Computed values

1. GaS6Y3 in No. 36, gallium vacancy, growth conditions giving the lowest defect formation energy: r2SCAN with HSE06 band edges formation energy with Fermi level at valence band top (charge +3) 0.06 eV, formation energy with Fermi level at valence band top (charge +2) 0.63 eV, formation energy with Fermi level at valence band top (charge +1) 0.97 eV, formation energy with Fermi level at valence band top (charge 0) 2.65 eV, formation energy with Fermi level at valence band top (charge -1) 3.52 eV, formation energy with Fermi level at valence band top (charge -3) 6.61 eV
2. molybdenite (molybdenum disulfide) in No. 194, phosphorus atom occupying a sulfur lattice site paired with a molybdenum vacancy: DFT (r2SCAN) (remark: P_S–v_Mo can rearrange into a lower defect) binding energy (positive if they attract) (P_S(-1) + v_Mo(-1) → P_S–v_Mo(-2)) 0.80 eV
3. diamond-cubic germanium, substitutional boron atom paired with a substitutional boron atom: hybrid DFT (HSE06) (remark: shallow levels aren't counted) only stable charge -2 e
4. Cd4Te3S in Pmm2, interstitial H, in the growth that favours it most: r2SCAN+rVV10 with HSE06 band edges formation energy with Fermi level in mid gap 1.40 eV
5. Ag2GeTeS2 in Imm2, (100) surface, ending in Ag2GeTeS2 over Ag2GeTeS2, from the bulk band edges: hybrid DFT (HSE06) ionization potential 5.61 eV
6. cubic indium oxide, aluminum atom occupying an indium lattice site paired with a silicon atom occupying an indium lattice site: PBE0 binding energy (positive if they attract) (Al_In(+1) + Si_In(+1) → Al_In–Si_In(+2)) 0.54 eV, binding energy (positive if they attract) (Al_In(0) + Si_In(+1) → Al_In–Si_In(+1)) 0.19 eV
7. monoclinic gallium oxide, carbon atom occupying an oxygen lattice site paired with a magnesium atom occupying a gallium lattice site: PBE0 (remark: the host may rearrange around C_O–Mg_Ga(+1); the host may rearrange around C_O(+2)) binding energy (positive if they attract) (C_O(+2) + Mg_Ga(-1) → C_O–Mg_Ga(+1)) 0.87 eV
8. 3C-silicon carbide, silicon-on-carbon antisite: hybrid DFT (HSE06) emission width at 300 K (electron capture at charge +1) 0.46 eV
9. Cu2SSe3SnZn in No. 1, (1-10) facet, outermost layer CuSnSeS, subsurface CuSe, from the bulk band edges: DFT (r2SCAN) electron affinity 5.08 eV
10. Ag2F8GeSr in No. 10, (001) facet, outermost layer 3 F, subsurface SrGe and, on the other side, outermost layer F, subsurface 2 Ag: DFT (r2SCAN) mean surface energy 0.51 J/m², empty surface states below conduction bottom 0.57 eV, mean tensile surface stress averaged over directions -0.1 N/m
11. CsMgBr3 in P63/mmc, (21-30) surface, ending in half a plane of Br over Br (out of CsBr), Cs (out of CsBr), half a plane of Br and 2 Mg: r2SCAN+rVV10 outer atoms move out from slab middle (Br) -0.03 Å
12. AlSbTeZn in No. 160, carbon atom occupying an antimony lattice site: r2SCAN+rVV10 with HSE06 band edges transition level above valence band (0/-1) 0.05 eV, transition level below conduction band (0/-1) 2.00 eV
13. AsK2Mg2P in No. 99, praseodymium atom occupying a potassium lattice site, crystallographic site 1b, atomic coordinates (0.5, 0.5, 0.28): r2SCAN+rVV10 with HSE06 band edges unpaired electrons outside 4f shells (charge +2) 0.00, unpaired electrons outside 4f shells (charge +1) 1, unpaired electrons outside 4f shells (charge 0) 2
14. LaIr2SnP in P4/nmm, (100) surface, ending in LaIr2SnP over LaIr2SnP: DFT (r2SCAN) work function 3.84 eV
15. Ca4HfN4 in P-1, (2-21) surface, ending in Ca4HfN4 over Ca4HfN4, from the bulk band edges: hybrid DFT (HSE06) ionization potential 3.09 eV
16. hafnium oxide (HfO2) in No. 29, scandium atom occupying a hafnium lattice site paired with a silicon atom occupying a hafnium lattice site: hybrid DFT (HSE06) binding energy (positive if they attract) (Sc_Hf(-1) + Si_Hf(+1) → Sc_Hf–Si_Hf(0)) 0.38 eV, binding energy (positive if they attract) (Sc_Hf(-1) + Si_Hf(0) → Sc_Hf–Si_Hf(-1)) 0.16 eV, binding energy (positive if they attract) (Sc_Hf(-1) + Si_Hf(-1) → Sc_Hf–Si_Hf(-2)) 0.10 eV, binding energy (positive if they attract) (Sc_Hf(-1) + Si_Hf(-2) → Sc_Hf–Si_Hf(-3)) -0.10 eV